crystal; case; theory; remark; areal density of contacts from the film's N to the electrode's Mo [per nm²]; shortest length of contacts from the film's N to the electrode's Mo [Å]; mean length of contacts from the film's N to the electrode's Mo [Å]; areal density of contacts from the film's In to the electrode's Mo [per nm²]; shortest length of contacts from the film's In to the electrode's Mo [Å]; mean length of contacts from the film's In to the electrode's Mo [Å]
w-Al0.67Sc0.33N(0001) capacitor (Mo(110) electrodes, shorted, V = 0); 8 cation planes thick, ordered alloy with zigzag chains of the rarer cation, bcc Mo strained to fit the film, single domain, with In in place of all the outermost cations at its top interface, polarized away from the top interface, at the interface that the polarization points away from; r2SCAN+rVV10; "not checked against measurements; an interface reacted"; 37.4; 1.98; 2.06; 10.9; 2.86; 3.34